YS2 (Immm)
functional: DFT-PBEsol
calculated band-gap energy: 1.04 eV